Computed values

When Ba4ScWReO12 in R3m, no. 160 is calculated with r²SCAN, the DOS effective mass m_d* of the conduction band is 8.9 mₑ, the electron effective density of states (Nc) at 300 K is 6.7e+20 cm^-3, the energy distance from the lowest conduction band to the next is 0.11 eV, the m_h* is 4.3 mₑ, the valence-band density-of-states effective mass is 8.3 mₑ and the effective valence band density of states (300 K) is 6e+20 cm^-3.
When Ce2Rh6H in Fm-3m, no. 225 is calculated with r²SCAN, the σ_abs/V for a small spherical nanoparticle in water at λ = 400–700 nm is 12 μm²/μm³ and the σ_abs/V for a small spherical nanoparticle in water at λ = 700–1350 nm is 3.9 μm²/μm³.
We ran r²SCAN on Na2Mg2IO6 in C2/m and found that its net spin moment is 0.09 μ_B/atom.
When Y3Mg9Rh2 in Immm is calculated with r²SCAN, the ε_1 at 633 nm is -9.5 and the imaginary part of the relative permittivity at 633 nm is 14.
We ran r2SCAN+U on Ba2CrWO6 in I4/mmm and found that its heat of formation is -2.73 eV atom⁻¹.
When Sc3MgAu2 in Pmc2_1, no. 26 is calculated with r²SCAN, the DOS(E_F) is 0.63 per eV per atom.
When La2Ag3AuGa4 in P-4m2 is calculated with r²SCAN, the ε_1 at 633 nm is -8.9 and the imaginary part of the relative permittivity at 633 nm is 14.
We ran HSE06 on Cu2ZnIrO6 in R3 and found that its calculated minimum direct band gap is 0.67 eV.
When KCoFe2Br8 in P1 is calculated with r2SCAN+U+rVV10, the volume per atom is 30.2 Å³ per atom.
When Sr6Ag5Sn in Cmmm, no. 65 is calculated with r²SCAN, the plasma energy is 3.19 eV, the root mean square (RMS) electron velocity on the Fermi surface is 4.47 ×10⁵ m/s, the ρ·λ is 23.7 ×10⁻¹⁶ Ω m², the smallest intraband plasma frequency is 3.12 eV, the maximum Drude plasma frequency is 3.25 eV and the ρ_0λ along the best axis is 22.4 ×10⁻¹⁶ Ω m².
We ran r²SCAN on Ti5O2 in C2/c, no. 15 and found that its bare intraband plasma frequency ħω_p is 1.83 eV, its lowest principal unscreened plasma frequency is 1.61 eV, its lowest volume plasmon energy E_p is 15.31 eV, its solar energy absorption of an opaque layer is 45 %, its luminous transmittance T_lum for a 10 nm thin film is 20 % and its width of the hyperbolic region is 0.00 eV.
We ran r²SCAN on FeCoAlSi in Pmmm, no. 47 and found that its DOS(E_F) is 0.13 per eV per atom.
We ran r2SCAN+rVV10 on Sr2LaAgSe4 in P2/m, no. 10 and found that its m_e* along [101] is 0.36 mₑ, its effective mass of electrons along the crystallographic b axis is 0.36 mₑ and its m_e* along [10−1] is 5.9 mₑ.
When Nb14RuPt in Cmmm is calculated with r²SCAN, the elastic constant C11 is 269 GPa, the elastic constant C12 is 156 GPa, the elastic constant C13 is 149 GPa, the elastic constant C22 is 244 GPa, the elastic constant C23 is 171 GPa and the elastic constant C33 is 272 GPa.
We ran r²SCAN on HfNi7P2 in I4/mmm and found that its bare intraband plasma frequency ħω_p is 3.64 eV, its lowest principal unscreened plasma frequency is 2.50 eV, its lowest volume plasmon energy E_p is 8.41 eV, its plasmonic figure of merit −ε′/ε″ at 633 nm is 0.14, its solar energy absorption of an opaque layer is 43 % and its luminous transmittance T_lum for a 10 nm thin film is 21 %.
We ran r²SCAN on NaBiSi2O6 in C2/c and found that its non-SOC r2SCAN band gap is 4.26 eV.
We ran HSE06 on C13H8Br2INO in P-1, no. 2 and found that its calculated minimum direct band gap is 2.81 eV, its calculated SOC-corrected band gap is 2.77 eV and its calculated lowest direct bandgap including spin-orbit interaction is 2.79 eV.
When NaLaNb4O12 in I4/mmm, no. 139 is calculated with r²SCAN, the DOS effective mass m_d* of the conduction band is 1.2 mₑ, the electron effective density of states (Nc) at 300 K is 3.3e+19 cm^-3, the energy distance from the lowest conduction band to the next is 0.03 eV, the m_h* is 3.3 mₑ, the valence-band density-of-states effective mass is 6.3 mₑ and the effective valence band density of states (300 K) is 3.9e+20 cm^-3.
We ran r²SCAN on Sc3Hf2Sb3 in P6_3/mcm, no. 193 and found that its lightness (L*) is 71, its a* value is 0.00, its b* coordinate in CIELAB colour space is 2 and its CIE 1976 a,b chroma is 2.
We ran r2SCAN+rVV10 on Cs3ErY2Te6 in C2/m, no. 12 (remark: 4f levels left out) and found that its calculated bandgap is 1.55 eV.
We ran r2SCAN+rVV10 on Pd3IrTe8 in C2/m and found that its mean atoms-in-molecules (AIM) charge on Pd is -0.17 e, its mean atoms-in-molecules (AIM) charge on Ir is -0.39 e and its mean atoms-in-molecules (AIM) charge on Te is 0.11 e.
When Pt5SnP in P4/mmm, no. 123 is calculated with r²SCAN, the elastic constant C11 is 291 GPa, the elastic constant C12 is 238 GPa, the elastic constant C13 is 157 GPa, the elastic constant C33 is 306 GPa, the elastic constant C44 is 17.6 GPa and the elastic constant C66 is 121 GPa.
When K3Bi3NpSe8 in R-3m, no. 166 is calculated with r2SCAN+rVV10, the energy above the convex hull is 10 meV/atom, the cohesive energy per atom is 3.52 eV atom⁻¹ and the calculated density is 5.63 g/cm3.
We ran r²SCAN on La2MgCu4Ga3 in P-4m2, no. 115 and found that its plasma energy is 3.93 eV, its root mean square (RMS) electron velocity on the Fermi surface is 4.05 ×10⁵ m/s, its ρ·λ is 14.8 ×10⁻¹⁶ Ω m², its smallest intraband plasma frequency is 3.19 eV, its maximum Drude plasma frequency is 4.25 eV and its ρ_0λ along the best axis is 12.5 ×10⁻¹⁶ Ω m².